Computed values

HSE06-D3(BJ)//r²SCAN+rVV10 run on amorphous TiO2 at 4.1 OH per nm² with surface O-MoOF3* formed via O-H* + MoOF4 → O-MoOF3* + HF, H2 adsorbed, surface cell area 1.46 nm² (remark: not checked against measurements; one patch of a glass that a learned potential made; the reference surface relaxed to a lower form) finished: energy change on adsorption of the intact molecule (negative if bound) = -0.15 eV
optB88-vdW//rev-vdW-DF2 run on dissociation of adsorbed CH2CH into adsorbed C2H2 and an adsorbed H atom on Si-terminated PtSi(011) (axes b < a < c) (remark: not checked against measurements) finished: energy change of the surface reaction, each species adsorbed on its own = 0.00 eV
GGA-PBEsol run on aluminum (Al), Re on a lattice site (Re_{Al}) (remark: this method missed its lab check) finished: trace of the relaxation volume tensor = -8.8 Å³, strain derivative of the formation energy under tensile biaxial strain in the (111) plane = 50 meV/%, strain coefficient of the formation energy for uniaxial stress along [100], tension positive = 13 meV/%
PBE0-D3(BJ)/SMD//B3LYP-D4 run on aqueous cleavage of the Ga-O bond of Ga(OH)2(H2O)-OZn(OH)(H2O)2 (a cluster model of an oxide of In, Ga, Zn or Sn, such as IGZO or ITO) by HF with H3O⁺, 3 extra explicit H2O, [preassociated etchant] = 1 M, via initial coordination of the entering group to the metal (remark: this method missed its lab check; includes the metal's uptake of water; the metal may hold too few waters; forms with a further bridge, which can be much lower, were left out) finished: Gibbs free energy of the reactant complex relative to the separated reactants at 25 °C = -67.1 kJ mol⁻¹, first transition-state free energy referenced to the reactants at infinite separation (gallium–fluorine bond formation, 25 °C) = -33.8 kJ mol⁻¹, free energy at 25 °C of the intermediate with the bond unbroken and a new non-aqua ligand on the metal centre, relative to the isolated reactants = -84.8 kJ mol⁻¹, free-energy change from the separated reactants to the second transition state (Ga–O bond scission accompanied by hydrogen transfer) at 25 °C = -27.2 kJ mol⁻¹, Gibbs free energy of the product complex relative to the separated reactants at 25 °C = -77.8 kJ mol⁻¹